Computed values

With SCAN, we obtain for rutile vanadium dioxide a net spin moment of 0.00 μB per atom.
With r²SCAN, we obtain for monoclinic LaSiAs2P(1 0 -1) surface [P21] a γ_surf of 0.72 J m-2.
Calculations on orthorhombic GeN [Cmc21] (temperature: 300) with Boltzmann equation in r2SCAN yield a lattice thermal conductivity (κ_xx + κ_yy + κ_zz)/3 at room temperature in r2SCAN of 42.0 W m⁻¹ K⁻¹, a r2SCAN BTE phonon thermal conductivity κ_ph in the direction of poorest heat conduction at room temperature of 23.25 W m⁻¹ K⁻¹, a r2SCAN Boltzmann-transport lattice thermal conductivity anisotropy (highest/lowest direction) at room temperature of 2.21, an average frequency-normalised phonon linewidth at room temperature (Boltzmann transport, r2SCAN) of 0.39 % and a ratio of coherence conductivity κ_c to total lattice thermal conductivity κ_L at room temperature (BTE with the r2SCAN functional) of 0.30 %.
Calculations on Ba8Hf7TiO24 [Pm-3m] with r²SCAN (remark: without LO-TO splitting) yield a top zone-centre optical mode of 826 cm^-1.
With r²SCAN, we obtain for monoclinic BeCo2N2(0 1 0) surface [Pm] a γ_surf of 1.44 J m-2.
With r²SCAN, we obtain for Ca2CrRe2O12 [C2/c] a bulk modulus K of 46 GPa.
Calculations on monoclinic CsMnCrF7 [C2] (temperature: 300) with r2SCAN+U (remark: without scattering by spins) yield a largest principal value of the r2SCAN+U BTE lattice thermal conductivity tensor at room temperature of 1.91 W m⁻¹ K⁻¹, a r2SCAN+U BTE mean phonon thermal conductivity at room temperature neglecting phonon-isotope scattering of 1.50 W m⁻¹ K⁻¹, a r2SCAN+U phonon thermal conductivity in the a direction at room temperature from Boltzmann transport theory of 1.91 W m⁻¹ K⁻¹, a b-axis κ_L at room temperature from the phonon BTE with r2SCAN+U of 0.74 W m⁻¹ K⁻¹ and a κ_ph ∥ c (300 K, BTE, r2SCAN with Hubbard U) of 1.89 W m⁻¹ K⁻¹.
Calculations on trigonal La8Ti3W13O51 [P3m1] (wavelength: 633, thickness: 10) with r²SCAN yield a reflectance difference between polarizations at 633 nm of 18 points, a mean absorption cross section per unit volume of a small sphere in water at wavelengths from 400 to 700 nm of 6.5 μm² per μm³, a mean absorption cross section per unit volume of a small sphere in water at wavelengths from 700 to 1350 nm of 45.2 μm² per μm³ and a mean interband contribution to Im ε between 800 and 2500 nm of 8.4.